Simulation summary

| Crystal | Space group | System | Functional | Remark | Result |
|---|---|---|---|---|---|
| IGZO | P2/m, no. 10 | Al atom occupying a Zn lattice site (Al_Zn), Ga and Zn ordered in rows, charge +1, atom: O with 2 Ga at 1.91 Å, 1 Zn at 2.02 Å and 1 Al at 2.24 Å, 2.2 Å from the defect | PBEsol ΔSCF on r2SCAN geometries | such values missed their lab check | oxygen 1s core-electron binding energy minus its value at the same site in the defect-free lattice 0.76 eV; O 1s BE shift referenced to the mean over O sites in the pristine host 1.03 eV |
| a-SiO2 with 4.1 surface OH sites per nm² | - | band of the O-H stretch of weakly hydrogen-bonded OH bonded to Si (3 modes per cell) at the reacting site after the step O-H* + HfCl4 → O-HfCl3* + HCl, 1.5 nm² cell | DFT-PBEsol | not checked against measurements; one small patch, and a learned potential made the glass; the product may have lower forms | IR band intensity per simulation cell (electric field along the surface normal) 300 km/mol |
| wurtzite AlN containing 41.7 at.% scandium relative to total cations | - | (0001) film at +1% biaxial strain, one quasi-random Al28Sc20N48 cell, single domain | DFT-PBEsol | not checked against measurements; functionals disagree widely | piezoelectric stress constant e33 3.80 C/m2 |
| gas-phase dissociation MoCp2(NH2) → MoCp2 + NH2 | - | - | B2GP-PLYP-D3(BJ)//ωB97X-D3(BJ) | not checked against measurements | dissociation energy at 0 K 2.46 eV |